Relaxed structures from a DFT study of an In dangling bond (backed by two As and two O) near the interface of Al2O3 on In-terminated InAs(001)

They can include metastable forms and reference structures, such as a clean host or a free molecule. Learned potentials proposed many of the starting structures, and made any amorphous part.

A periodic cell (Al62As40HIn48O104, charge +1), relaxed in HSE06:
255
Lattice="12.2171 0 0 0 12.2171 0 -0.1269 -0.2775 28.9809" pbc="T T T"
In 3.305 5.446 0.022
In 2.672 0.153 0.318
In 6.31 8.774 0.494
In 6.147 2.997 0.625
In 8.939 6.149 0.592
In 11.93 8.992 0.56
In 9.28 11.776 0.631
As 1.378 4.214 1.458
As 4.443 7.341 1.647
As 1.43 10.58 1.805
As 10.718 1.346 1.881
As 4.376 1.486 1.858
As 7.411 10.603 1.994
As 7.524 4.594 2.135
As 10.584 7.431 2.147
In 2.977 8.965 3.219
In 2.832 3.005 3.337
In 0.041 5.799 3.264
In 9.124 2.923 3.363
In 5.867 12.15 3.427
In 5.879 6.059 3.496
In 9.004 9.052 3.478
In -0.008 12.081 3.452
As 1.455 7.456 4.81
As 7.513 1.421 4.872
As 10.66 4.417 4.898
As 4.365 4.467 4.942
As 4.406 10.507 4.878
As 10.583 10.589 4.934
As 1.44 1.44 4.961
As 7.454 7.553 4.991
In 5.967 2.937 6.399
In 9.052 5.961 6.363
In 12.103 8.969 6.364
In 2.934 12.067 6.428
In 9.014 12.105 6.431
In 12.087 2.905 6.489
In 2.901 6.018 6.479
In 5.944 9.077 6.494
As 7.497 4.472 7.922
As 10.54 7.486 7.932
As 1.373 10.539 7.919
As 4.455 1.398 7.95
As 10.515 1.409 7.992
As 1.361 4.481 7.997
As 4.439 7.525 8.019
As 7.48 10.609 7.998
In 12.052 12.054 9.444
In 5.962 -0.081 9.535
In 2.914 2.938 9.454
In 8.985 2.962 9.487
In 5.977 5.961 9.498
In 12.002 5.957 9.515
In 8.999 9.015 9.455
In 2.907 9.084 9.493
As 1.337 1.421 10.953
As 4.436 4.422 11.025
As 1.344 7.526 10.951
As 7.492 7.495 11.037
As 10.523 10.544 10.981
As 7.459 1.495 11.066
As 10.473 4.442 11.105
As 4.412 10.618 11.05
In 2.849 5.982 12.435
In 9.009 -0.1 12.456
In 2.866 -0.018 12.516
In 5.898 8.987 12.524
In 12.062 9.02 12.492
In 12.01 2.844 12.551
In 8.965 5.995 12.649
In 5.922 2.961 12.67
As 7.4 10.653 13.945
As 1.369 4.41 13.987
As 4.251 7.534 13.998
As 1.237 10.732 13.973
As 10.639 7.479 14.094
As 10.546 1.275 14.155
As 4.377 1.378 14.19
As 7.329 4.594 14.255
In 9.284 9.434 15.196
In 8.684 2.644 15.348
In 2.862 9.36 15.411
In 3.12 3.238 15.533
In 0.062 5.934 15.616
In 5.832 11.936 15.704
In 5.619 6.085 15.772
In 11.943 11.919 15.834
O 7.181 1.347 16.009
O 4.689 10.085 16.13
O 11.061 10.033 16.271
O 3.997 4.862 16.52
O 6.774 7.85 16.491
O 1.596 6.731 16.927
O 11.057 5.238 17.005
Al 5.324 8.74 17.085
O 1.293 0.025 17.224
O 8.447 9.913 17.235
O 4.338 7.316 17.298
O 2.362 2.581 17.365
O 9.019 2.663 17.38
O 9.69 7.785 17.502
O 1.865 9.548 17.455
O 11.497 1.574 17.704
Al 3.163 6.02 17.65
Al 7.963 8.253 17.711
Al 7.262 1.334 17.768
O 8.202 5.311 17.821
Al 9.794 6.016 17.82
Al 10.765 9.229 17.813
O 6.03 0.045 17.903
Al 0.974 1.6 17.98
Al 1.367 8.018 18.109
Al 1.928 11.078 18.375
O 8.675 0.483 18.463
Al 8.268 3.75 18.538
O 5.849 9.575 18.519
Al 8.75 10.996 18.576
Al 10.03 1.737 18.677
O 6.766 2.785 18.692
O 12.003 8.407 18.839
O 10.498 10.67 18.817
Al 5.163 11.161 18.945
O 3.493 11.39 18.902
Al 2.936 3.109 18.972
O 2.626 4.844 18.99
O 2.488 7.342 19.274
O 7.518 7.691 19.294
O 5.532 5.132 19.392
O 1.604 2.097 19.627
O 10.015 5.973 19.57
O 9.275 3.041 19.823
O 0.847 11.521 19.849
Al 6.379 6.492 19.925
O 8.108 10.153 19.926
O 4.256 2.616 20.044
Al 5.801 3.531 19.982
Al 6.589 9.154 20.22
Al 11.263 11.515 20.167
O 10.688 0.944 20.268
O 0.246 6.172 20.338
Al 1.962 5.688 20.447
O 5.298 7.831 20.396
O 11.588 3.391 20.462
Al 11.141 5.028 20.523
Al 11.659 7.817 20.54
Al 3.589 7.911 20.533
O 5.587 10.749 20.701
Al 9.113 6.585 21.008
O 9.93 8.139 21.033
Al 0.861 2.804 21.072
O 3.03 9.435 21.192
Al 10.139 2.382 21.346
O 7.482 6.055 21.261
Al 1.594 -0.032 21.387
Al 8.96 9.729 21.448
O 6.644 3.589 21.508
O 3.119 6.521 21.504
O 10.631 10.549 21.518
O 3.345 0.112 21.578
Al 4.276 1.683 21.649
O 1.736 4.241 21.58
O 5.966 1.14 21.714
O 10.144 5.411 21.946
O 0.362 8.318 21.889
O 7.413 8.772 21.93
Al 4.141 10.686 21.86
O 0.861 1.398 22.114
O 8.824 1.626 22.282
O 8.292 11.158 22.336
Al 6.657 11.844 22.315
O 0.877 10.958 22.412
Al 1.714 9.37 22.458
Al 7.182 2.325 22.686
Al 7.018 5.07 22.681
O 3.699 2.756 22.871
O 11.064 3 22.934
O 5.257 5.129 23.023
Al 4.055 6.412 22.979
Al 11.472 10.774 23.079
O 5.389 10.969 23.131
O 4.893 7.885 23.207
Al 9.031 0.187 23.433
Al 1.651 4.555 23.38
O 0.286 5.627 23.426
Al 6.607 8.093 23.368
O 10.896 0.218 23.499
O 8.128 3.925 23.466
O 3.032 10.403 23.545
Al 10.782 4.965 23.594
Al -0.094 1.689 23.662
O 7.253 0.597 23.817
Al 0.123 7.481 23.813
O 1.843 8.239 23.766
Al 4.694 3.692 23.928
O 7.315 6.526 23.912
O 2.931 5.587 24.095
O 11.561 9.383 24.145
O 6.108 2.689 24.2
O 10.601 6.736 24.25
O 1.124 3.148 24.297
Al 4.268 11.299 24.404
O 6.632 9.022 24.942
O 8.978 11.293 24.93
Al 2.637 9.189 25.048
O 4.44 0.643 25.074
Al 8.362 3.604 25.155
O 10.067 4.217 25.241
O 0.624 0.922 25.253
Al 6.456 1.255 25.321
Al 7.515 10.441 25.504
O 4.455 4.393 25.585
Al 7.255 6.331 25.704
O 0.5 7.612 25.681
O 4.245 10.134 25.721
Al 3.618 6.002 25.793
O 3.502 7.812 25.79
O 8.161 2.008 25.909
Al 1.345 2.461 25.902
Al 11.994 9.285 25.888
Al 10.394 6.878 25.967
O 1.445 10.205 25.975
Al 5.169 8.439 26.057
O 7.235 4.579 26.157
O 6.45 11.692 26.177
O 5.633 6.74 26.259
O 8.683 7.053 26.422
O 11.391 10.915 26.438
Al 0.676 11.798 26.424
Al 9.705 11.157 26.552
Al 4.094 1.307 26.666
O 5.643 2.139 26.774
O 2.754 2.287 26.817
Al 5.651 3.921 26.76
Al 10.925 4.058 26.803
O 10.68 8.418 26.821
O 11.452 5.735 26.937
O 8.42 9.955 26.925
O 0.205 3.168 27.009
O 2.396 5.711 27.086
Al 0.82 6.631 27.123
Al 5.128 10.917 27.078
Al 8.718 1.785 27.61
O 5.536 9.315 27.647
O 9.466 0.191 27.71
Al 9.093 8.548 27.723
O 4.054 -0.128 27.765
O 10.075 2.897 27.832
O 0.934 0.36 28.016
H 9.295 5.091 28.135
O 5.035 4.241 28.39
O 0.895 7.566 28.545
In 11.949 2.087 28.798
O 7.58 1.678 28.884
O 7.983 7.702 28.867
O 10.026 9.685 28.938

A periodic cell (Al124As80H3In96O208, charge +1), relaxed in HSE06:
511
Lattice="12.2171 12.2171 0 -12.2171 12.2171 0 -0.1269 -0.2775 28.9809" pbc="T T T"
In 3.284 5.474 0.032
O -2.093 10.041 0.021
In 3.341 17.67 0.009
In -9.545 12.381 0.337
In 2.721 12.411 0.303
In 6.348 8.73 0.452
In -5.927 8.814 0.548
In -6.081 15.196 0.54
In -0.24 21.178 0.491
In -3.298 6.171 0.604
In -0.306 9.074 0.589
In 9.318 11.757 0.627
In -2.991 11.873 0.642
In -3.238 18.356 0.573
In 6.18 15.263 0.675
As 1.424 16.421 1.439
As 1.385 4.225 1.468
As 4.46 7.352 1.635
As 4.457 19.547 1.668
As 1.467 10.621 1.8
As 1.444 22.779 1.783
As -1.475 13.585 1.894
As 10.735 13.555 1.88
As -7.837 13.725 1.851
As 4.416 13.712 1.865
As -4.811 10.646 2.021
As 7.434 10.581 1.966
As -1.624 7.445 2.135
As -4.696 16.791 2.065
As -1.577 19.637 2.11
As 7.548 16.831 2.197
In 3.003 8.981 3.207
In 0.084 18.009 3.245
In 2.992 21.183 3.224
In 2.848 3.021 3.342
In 0.051 5.818 3.262
In -3.085 15.166 3.343
In 2.859 15.224 3.34
In 9.049 9.041 3.432
In 5.916 12.136 3.411
In -6.351 12.182 3.445
In 9.155 15.133 3.378
In 0.013 24.279 3.439
In 5.908 6.045 3.46
In -3.202 9.07 3.464
In 0.012 12.094 3.455
In 5.887 18.288 3.538
As 1.489 7.462 4.796
As 1.483 19.663 4.809
As -1.523 4.415 4.899
As 4.399 4.47 4.928
As 7.498 7.539 4.943
As -7.794 10.51 4.877
As 4.444 10.508 4.863
As -1.612 10.596 4.927
As -10.751 13.641 4.941
As 7.544 13.624 4.874
As -4.68 13.655 4.867
As -1.531 16.641 4.876
As -1.605 22.785 4.92
As -4.74 7.574 4.998
As 1.461 13.668 4.96
As 4.377 16.681 4.959
In -0.082 8.975 6.35
In -3.138 5.965 6.355
In -9.265 12.06 6.433
In -3.185 12.112 6.428
In 2.967 12.071 6.409
In 9.052 12.086 6.425
In 5.998 15.149 6.397
In -6.226 15.154 6.404
In -3.135 18.175 6.351
In -0.087 21.174 6.364
In -0.094 2.889 6.477
In 2.931 6.012 6.468
In -6.252 9.09 6.505
In 5.998 9.062 6.453
In -0.116 15.134 6.482
In 2.921 18.238 6.499
As -1.633 7.483 7.912
As 1.409 10.546 7.898
As -7.728 13.598 7.945
As 4.486 13.607 7.939
As -4.682 16.682 7.913
As 7.532 16.685 7.912
As -1.648 19.688 7.93
As 1.401 22.739 7.918
As 1.415 4.445 7.979
As 4.5 7.513 7.975
As -4.709 10.616 8.001
As 7.518 10.586 7.982
As -1.683 13.637 7.981
As 10.559 13.602 7.977
As 1.372 16.701 8
As 4.47 19.742 8.026
In -3.172 9.014 9.44
In 2.979 9.085 9.433
In -0.136 12.064 9.421
In 2.939 15.152 9.438
In 2.947 2.897 9.47
In -0.162 5.935 9.475
In 9.031 8.996 9.457
In 5.998 12.119 9.513
In -3.216 15.171 9.503
In 9.031 15.165 9.461
In -6.213 18.156 9.487
In -0.198 18.167 9.54
In 6.027 18.183 9.503
In 2.935 21.295 9.508
In -0.129 24.253 9.452
In -6.229 12.131 9.556
As 1.455 7.487 10.855
As 1.354 13.653 10.942
As 1.391 1.361 10.978
As -4.654 7.487 11.028
As 7.506 7.479 11.027
As 10.564 10.514 10.983
As -1.652 10.558 10.953
As 4.44 10.621 11.032
As 7.5 13.692 11.029
As -7.726 16.598 11.015
As 4.466 16.631 10.999
As 1.369 19.737 10.967
As -1.673 4.408 11.059
As -7.779 10.607 11.062
As -4.726 13.698 11.085
As -1.73 16.65 11.124
In -0.029 9.018 12.345
In 2.889 5.935 12.409
In 9.044 12.099 12.434
In 2.905 18.201 12.433
In -0.15 2.82 12.542
In -6.222 9.021 12.512
In 5.909 8.972 12.506
In -3.162 12.104 12.484
In 2.912 12.237 12.492
In -0.117 21.23 12.532
In -3.107 6.01 12.613
In -9.336 12.128 12.597
In -0.181 15.053 12.577
In 5.976 15.176 12.62
In -6.288 15.13 12.707
In -3.273 18.185 12.662
As -1.355 7.483 13.933
As 1.308 10.701 13.898
As 7.397 10.657 13.913
As 4.354 19.742 13.949
As 1.454 4.35 13.975
As 4.27 7.505 13.975
As -4.735 10.642 13.965
As 1.366 16.672 13.995
As 10.599 13.445 14.128
As -1.613 19.696 14.082
As 1.301 22.839 14.082
As -1.629 13.478 14.192
As -7.82 13.553 14.247
As 4.408 13.642 14.172
As 7.439 16.776 14.169
As -4.893 16.784 14.287
In -2.98 9.15 15.156
In 9.258 9.437 15.197
In 8.725 14.806 15.306
In 2.879 9.325 15.386
In -3.522 14.83 15.383
In 0.135 5.937 15.529
In -9.299 9.178 15.543
In 3.135 15.51 15.518
In 3.132 3.19 15.62
In -0.055 18.126 15.618
In 5.732 18.23 15.634
H -3.972 7.715 15.659
In -0.261 11.745 15.741
In -6.348 11.867 15.737
In 5.823 11.929 15.665
In 5.58 6.055 15.792
In 11.961 11.897 15.878
O -5.041 13.54 16.027
O 7.181 13.55 15.988
O 4.696 10.077 16.111
O -7.485 10.057 16.16
O -1.189 9.934 16.256
O -1.19 22.231 16.279
O 6.765 7.832 16.482
O 4.012 17.206 16.474
O 3.969 4.851 16.577
O -1.157 5.147 16.805
O 1.584 6.733 16.924
O -1.329 17.381 16.936
O -5.812 7.516 16.956
O 1.406 18.886 16.998
Al 5.32 8.727 17.068
Al -7.042 8.731 17.248
O 8.394 9.896 17.219
O -10.895 12.264 17.237
O 1.206 12.254 17.216
O 3.789 19.883 17.215
O 4.338 7.3 17.265
O -3.827 9.781 17.281
O 2.402 14.812 17.348
O 9.04 14.872 17.333
O 2.302 2.591 17.439
O 1.866 9.57 17.401
O -3.279 14.874 17.43
O -2.553 19.98 17.514
O 1.731 21.783 17.488
O -0.763 1.447 17.643
O -2.419 7.707 17.562
Al -4.218 8.042 17.566
Al 3.052 18.277 17.557
O -3.99 5.293 17.693
Al -2.354 5.933 17.699
Al 3.141 6.03 17.712
Al 7.943 8.234 17.706
Al 7.218 13.532 17.744
Al -1.47 9.2 17.831
Al -4.949 13.547 17.79
O -0.722 13.966 17.776
Al -2.489 18.209 17.847
Al -1.454 21.41 17.817
O -6.183 12.259 17.948
O 5.974 12.262 17.882
O -4.094 17.533 17.936
Al 0.918 1.59 18.027
Al 0.963 13.861 17.952
Al 1.374 8.043 18.084
Al 1.334 20.233 18.148
Al 1.885 11.091 18.349
Al -10.3 11.079 18.375
O -3.527 12.669 18.441
O 8.631 12.67 18.419
Al -3.954 3.746 18.466
O 5.802 9.563 18.52
Al -3.51 10.946 18.538
O -6.422 9.604 18.603
Al 8.727 10.968 18.556
Al 9.993 13.912 18.61
O 6.747 15.005 18.642
Al -4.005 15.954 18.609
Al -2.203 13.964 18.699
O 10.468 10.638 18.805
O -1.749 10.662 18.803
O -5.488 14.968 18.762
O -0.158 8.482 18.872
Al 5.12 11.15 18.922
O -8.741 11.366 18.933
O 3.449 11.389 18.903
O -0.263 20.586 18.879
Al -7.063 11.197 19.019
Al 2.968 15.35 18.959
O 2.648 17.089 18.953
Al 2.813 3.086 19.079
O 2.575 4.835 19.051
O 2.537 7.361 19.203
O -4.556 7.661 19.32
O 7.477 7.689 19.29
O -2.226 5.876 19.447
O -6.74 17.334 19.429
O 5.579 17.328 19.379
O 2.382 19.569 19.381
O 1.64 14.332 19.608
O -2.198 18.192 19.592
O 1.467 2.083 19.696
O -3.058 2.93 19.779
O -11.383 11.481 19.841
O 0.821 11.518 19.848
Al -5.813 6.499 19.866
Al 6.364 6.466 19.927
O 8.083 10.133 19.916
O -2.937 15.282 19.862
O -4.143 10.226 19.962
O 4.287 14.848 20.049
Al -6.486 15.729 20.02
Al 5.856 15.747 19.997
Al -0.989 11.513 20.146
Al 11.26 11.474 20.143
O -8.033 14.816 20.095
O -0.704 3.458 20.204
Al 6.562 9.125 20.203
Al -5.603 9.17 20.217
O 10.663 13.117 20.212
O 0.23 6.239 20.316
O -6.905 7.817 20.317
O -1.557 13.155 20.288
O 5.275 7.806 20.407
Al 1.975 17.921 20.431
O 0.234 18.33 20.365
Al -1.092 5.084 20.503
Al 1.878 5.618 20.5
Al 3.562 7.879 20.526
O -0.614 15.577 20.517
Al -1.094 17.2 20.526
Al 3.603 20.114 20.537
Al -0.544 7.876 20.554
Al -0.588 19.971 20.557
Al -3.178 6.713 20.719
O 5.568 10.738 20.698
O -6.615 10.764 20.776
O -2.281 8.218 20.894
Al 0.906 15.019 21.062
Al -3.111 18.753 21.051
O -2.318 20.319 21.077
Al -2.125 2.331 21.221
Al 0.567 2.75 21.192
O -4.731 6.076 21.209
O -9.163 9.408 21.228
O 2.993 9.398 21.214
O -4.758 18.272 21.287
Al 8.949 9.698 21.431
Al -3.256 9.772 21.437
Al -10.573 12.115 21.356
Al 1.578 12.163 21.377
Al -2.071 14.589 21.375
O 3.034 6.51 21.503
O -1.584 10.572 21.534
O -5.626 15.819 21.543
O 6.754 15.778 21.529
O 3.172 18.703 21.497
O -1.583 22.723 21.496
O 1.525 4.228 21.634
O -8.83 12.263 21.592
O 3.337 12.303 21.572
O 5.986 13.276 21.599
Al 4.29 13.852 21.599
O 1.812 16.436 21.581
O -6.266 13.368 21.741
Al -7.979 13.87 21.687
O -2.086 5.637 21.845
O -4.794 8.79 21.925
O 7.364 8.796 21.94
Al -8.051 10.64 21.938
Al 4.106 10.644 21.864
O 0.343 20.465 21.914
O 0.311 8.323 21.971
O -2.072 17.586 21.962
O 1.014 1.295 22.143
O 0.886 13.614 22.108
Al 6.631 11.72 22.22
O 8.313 11.172 22.283
Al -5.567 11.846 22.316
O -3.4 13.867 22.309
O 0.882 10.954 22.434
O -3.924 11.173 22.383
O 8.848 13.912 22.358
Al 1.707 21.53 22.437
O 0.89 23.107 22.385
O -0.91 2.73 22.515
Al 1.698 9.354 22.51
Al 7.126 14.367 22.552
Al -5.082 5.152 22.661
Al -5.06 14.555 22.711
Al -5.261 17.296 22.714
O -8.536 14.93 22.914
O 3.935 14.907 22.904
O 5.176 5.142 23.032
Al 3.951 6.4 22.992
O -1.145 15.213 22.982
O 5.357 17.373 22.974
Al 4.124 18.631 22.953
O -7.319 7.931 23.142
Al -0.748 10.797 23.092
O 5.377 10.915 23.111
Al -0.734 22.94 23.053
O 4.828 7.864 23.194
O -6.795 10.97 23.199
Al 1.36 4.59 23.398
Al 6.544 8.09 23.368
Al -5.615 8.169 23.379
Al 9.031 12.391 23.416
Al 1.706 16.789 23.38
O 0.32 17.822 23.426
O -3.68 4.416 23.474
O 0.017 5.679 23.508
Al -3.195 12.434 23.459
O 10.903 12.371 23.492
O -1.315 12.456 23.516
O -4.116 16.164 23.478
Al -0.024 1.56 23.601
Al -1.894 5.276 23.61
O -9.157 10.41 23.584
O 3.032 10.384 23.566
Al -1.406 17.148 23.603
O 7.192 12.777 23.736
Al -0.067 13.904 23.661
Al 0.016 7.536 23.834
O 1.808 8.233 23.837
O -4.974 12.858 23.841
Al 0.132 19.675 23.792
O 1.843 20.461 23.782
O -4.939 6.625 23.944
Al -7.576 15.915 23.936
Al 4.886 15.936 23.898
O -4.951 18.757 23.942
O 2.737 5.566 24.057
O 6.473 15.078 24.138
O 3.005 17.818 24.081
O -0.663 9.422 24.185
O -6.136 14.958 24.241
O -1.585 18.926 24.245
O -0.664 21.576 24.15
O 0.987 3.128 24.293
O -1.825 6.936 24.322
O 1.194 15.358 24.273
Al -7.932 11.334 24.446
Al 4.291 11.28 24.404
O 6.608 9.041 24.928
O 8.952 11.32 24.917
O -5.605 9.075 24.98
Al -9.555 9.214 25.034
O -3.237 11.333 24.964
O 4.509 12.869 25.012
Al -3.873 3.621 25.053
Al 2.677 9.17 25.078
O -7.745 12.898 25.109
O 0.663 0.874 25.24
O -2.123 4.187 25.247
O 0.683 13.124 25.235
Al -3.858 15.85 25.164
Al -5.774 13.522 25.346
Al 6.558 13.461 25.299
O -2.141 16.429 25.253
Al 7.523 10.421 25.502
Al -4.707 10.493 25.539
O 4.57 16.621 25.534
O 4.419 4.534 25.575
Al 3.313 5.945 25.736
Al -4.958 6.375 25.72
O 0.391 7.587 25.712
O 4.244 10.122 25.739
O 0.482 19.79 25.67
O 3.569 7.732 25.782
O -7.974 10.183 25.775
O 8.233 14.217 25.849
Al 3.719 18.242 25.774
Al -4.868 18.603 25.752
O 3.53 20.06 25.771
Al 1.3 2.449 25.88
Al -0.226 9.303 25.93
O -4.066 14.259 25.93
Al 1.385 14.676 25.881
Al -0.197 21.5 25.882
O 1.463 10.173 26.011
Al -1.689 19.103 25.975
O 1.452 22.4 25.993
O -4.938 4.609 26.133
Al -1.875 6.956 26.057
Al 5.221 8.409 26.137
Al -7.043 8.486 26.105
O -5.759 11.746 26.228
O 6.481 11.695 26.166
O -4.966 16.837 26.165
O -6.598 6.759 26.282
Al -11.526 11.782 26.434
Al 0.714 11.796 26.424
O -3.401 19.285 26.419
O -0.823 23.138 26.417
O 5.892 6.87 26.529
O -3.582 7.119 26.514
O -0.802 10.943 26.457
Al 9.712 11.179 26.528
Al -2.493 11.181 26.575
Al 4.144 13.558 26.595
Al -8.126 13.591 26.68
O 5.699 14.383 26.655
O -9.468 14.575 26.745
Al -6.586 16.266 26.748
Al -1.302 4.054 26.791
O -6.592 14.459 26.802
O 2.811 14.543 26.773
Al 5.718 16.156 26.761
Al -1.273 16.265 26.805
O -1.555 8.482 26.91
O 8.472 9.929 26.889
O -0.685 17.918 26.945
O -1.439 20.631 26.888
O 0.2 3.173 27.016
O -0.875 5.757 27.022
O -3.803 10.009 26.964
O 0.21 15.339 26.98
O 2.233 5.692 27.105
Al 5.144 10.949 27.073
Al -7.085 10.971 27.119
O 2.481 17.921 27.053
Al 0.898 18.823 27.104
Al 0.696 6.645 27.189
Al -3.483 14.02 27.612
Al 8.736 14.025 27.584
O -6.685 9.359 27.692
O 5.539 9.376 27.685
O 4.081 12.147 27.722
O 9.451 12.413 27.702
O -2.695 12.451 27.715
Al -3.065 20.752 27.712
Al -3.151 8.619 27.806
O -8.161 12.158 27.786
O -2.132 2.909 27.859
O -2.132 15.134 27.859
O -11.264 12.59 28.01
O 0.982 12.593 28.003
H -2.876 17.328 28.103
H -3.098 5.044 28.15
O -7.217 16.508 28.39
O 5.073 16.452 28.378
O 0.99 19.745 28.536
O 0.859 7.63 28.562
In -0.262 2.109 28.809
O 7.547 13.961 28.807
In -0.257 14.289 28.79
O -4.623 13.833 28.888
O -4.168 19.924 28.87
O -2.151 21.907 28.939
O -4.24 7.76 28.954
